DFT results

surface reaction AlF(ads) + H(ads) → Al(ads) + HF(ads) on Ru(0001) / harmonic transition-state theory on rev-vdW-DF2 (remark: this method missed its lab check on barriers; only an estimate, as no saddle converged) / log10(k_f/s⁻¹) at 200 °C, per site at unit coverages -12.5 / log10(k_f/s⁻¹) at 300 °C, per site at unit coverages -7.7 / log10(k_f/s⁻¹) at 400 °C, per site at unit coverages -4.4 / lg(k_rev/s⁻¹) at 300 °C, site-normalised, unit coverages 13.1
decomposition of surface-bound CH₃C(CH)O to surface-bound CH₃C(C)O and hydrogen adatom on Mo(110) / harmonic transition-state theory on rev-vdW-DF2 (remark: this method missed its lab check on barriers) / base-10 logarithm of the forward reaction rate constant in s⁻¹ at 200 °C 6.7 / base-10 logarithm of the forward reaction rate constant in s⁻¹ at 300 °C 7.8 / base-10 logarithm of the forward reaction rate constant in s⁻¹ at 400 °C 8.6 / lg(k_rev/s⁻¹) at 300 °C, site-normalised, unit coverages 4.3